Calculated properties

SrHfCu10 [P6/mmm], neutral Cu vacancy (site 2 of 3), 36-atom cell, from the pure elements by PET-OMat-S+D3(BJ) (machine-learned potential) -> ΔEf 1.25 eV
InGaZnO4 [R3m], neutral O vacancy (next to 1 Ga and 3 In), 28-atom cell, from the pure elements by DFT-LDA (remark: doubtful: it includes the strain energy of another functional's geometry) -> ΔEf 4.62 eV
NbO [Pm-3m], neutral O vacancy, 24-atom cell, O-rich by r2SCAN meta-GGA -> ΔEf 6.23 eV
Ga2AlSb3 [Cm], neutral Sb vacancy (next to 2 Al and 2 Ga), 30-atom cell, from the pure elements by PET-MAD-S 1.6 (machine-learned potential) -> ΔEf 3.56 eV
Si8CGe7 [P1, #1], point defect V_{Si}^{0} (site 3 of 4), 32 atoms per supercell, pure elements as reference by DFT (PBEsol) -> ΔEf 2.56 eV
B1 yttrium nitride, point defect Cu_{i}^{0}, 32-atom cell, N-rich growth conditions by MACE-MPA-0 (machine-learned potential) -> ΔEf 5.03 eV
SnZnSSe [R3m, #160], point defect V_{Se}^{0}, 28 atoms per supercell, pure elements as reference by optB88-vdW (remark: doubtful: it includes the strain energy of another functional's geometry) -> ΔEf 1.85 eV
TiMoSe4 [P-6m2], neutral Mo vacancy, 24-atom cell, from the pure elements by PBE+D3(BJ) -> ΔEf 5.26 eV
InGaPAs [C222, #21], point defect P_{As}^{0}, biaxial ε∥ = -2.4%, (110) plane in the ordered lattice's basis, cell size 32 atoms, μi at pure-element values by PET-OMat-S (machine-learned potential) -> ΔEf -0.15 eV
Ga2TeSe [P63mc, #186], point defect V_{Te}^{0}, 32 atoms per supercell, pure elements as reference by SevenNet-l3i5+D3(BJ) (machine-learned potential) -> ΔEf 1.98 eV
Zr3GeO8 [I-42m, #121], point defect V_{Zr}^{0} (4-fold site), 24 atoms per supercell, pure elements as reference by SCAN (remark: doubtful: it includes the strain energy of another functional's geometry) -> ΔEf 16.96 eV
CuAlCr4S8 [F-43m, #216], point defect V_{S}^{0} (next to 1 Al and 3 Cr), 28 atoms per supercell, pure elements as reference by DFT (PBE) -> ΔEf 3.36 eV
Hf3SSe2Te3 [P3m1], neutral Se vacancy (site 1 of 2), 36-atom cell, from the pure elements by rev-vdW-DF2 -> ΔEf 4.02 eV
TaMo3N4 [P-6m2, #187], point defect Mo_{Ta}^{0}, 32 atoms per supercell, pure elements as reference by DFT (PBEsol) -> ΔEf 1.05 eV
BaSrNb2O6 [P4/mmm, #123], point defect V_{O}^{0} (4-fold site), 30 atoms per supercell, pure elements as reference by r2SCAN meta-GGA (remark: doubtful: it includes the strain energy of another functional's geometry) -> ΔEf 6.76 eV
CaPd2Si2 [I4/mmm, #139], point defect V_{Pd}^{0}, 25 atoms per supercell, pure elements as reference by DFT (PBEsol) -> ΔEf 2.20 eV
smithsonite (zinc carbonate) [R-3c, #167], point defect O_{i}^{0}, 40 atoms per supercell, pure elements as reference by DFT (PBEsol) -> ΔEf 2.89 eV
Al4SeS3 [P3m1, #156], point defect V_{S}^{0} (site 1 of 3), 32 atoms per supercell, pure elements as reference by PBE+D3(BJ) -> ΔEf 3.85 eV
Ga3AlP4 [Pmm2, #25], point defect V_{Ga}^{0} (site 2 of 2), 32 atoms per supercell, pure elements as reference by PET-OMat-S (machine-learned potential) -> ΔEf 4.46 eV
NaZnAs [P4/nmm, #129], point defect V_{Zn}^{0}, 24 atoms per supercell, pure elements as reference by DFT (PBEsol) (remark: doubtful) -> ΔEf 1.15 eV
TaNbP2O10 [P4mm, #99], point defect Ta_{P}^{0}, 28 atoms per supercell, pure elements as reference by r2SCAN meta-GGA -> ΔEf -0.52 eV
GaAlNP [Pmm2], neutral Al vacancy, 32-atom cell, from the pure elements by DFT (PBEsol) (remark: doubtful: it includes the strain energy of another functional's geometry) -> ΔEf 3.84 eV
BST50 [P4mm, #99], point defect V_{Ti}^{0} (6-fold site), 40 atoms per supercell, pure elements as reference by PET-OMat-S (machine-learned potential) -> ΔEf 14.00 eV
LiC [Immm, #71], point defect C_{i}^{0}, 32-atom cell, C-rich growth conditions by SevenNet-0+D3(BJ) (machine-learned potential) -> ΔEf 1.64 eV
Al3PAsSb [P3m1], neutral Al vacancy (next to 3 P and 1 Sb), 24-atom cell, from the pure elements by r2SCAN meta-GGA -> ΔEf 3.88 eV
HfZr3CN3 [Pmmm, #47], point defect Hf_{Zr}^{0} (site 1 of 2), 32 atoms per supercell, pure elements as reference by DFT (PBE) (remark: doubtful: it includes the strain energy of another functional's geometry) -> ΔEf -0.11 eV
B3 aluminum phosphide, point defect V_{P}^{0}, 54-atom cell, P-rich growth conditions by r2SCAN meta-GGA -> ΔEf 4.67 eV
ScAl2N3 [Immm], neutral H interstitial, 30-atom cell, from the pure elements by DFT-LDA (remark: doubtful: it includes the strain energy of another functional's geometry) -> ΔEf 1.97 eV
GaAlPSb [R3m], neutral Ga-on-Al antisite, 28-atom cell, from the pure elements by DFT (PBE) -> ΔEf 0.09 eV
HfTi2N3 [P2/m, #10], point defect V_{N}^{0} (site 3 of 4), 24 atoms per supercell, pure elements as reference by SevenNet-l3i5 (machine-learned potential) -> ΔEf 3.10 eV
cubic gallium arsenide, point defect H_{i}^{0}, 32-atom cell, Ga-rich growth conditions by DFT-LDA (remark: doubtful: it includes the strain energy of another functional's geometry) -> ΔEf 1.50 eV
ScZnGaO4 [R3m], neutral O vacancy (next to 1 Ga and 3 Sc), 28-atom cell, from the pure elements by MACE-MPA-0 (machine-learned potential) -> ΔEf 5.68 eV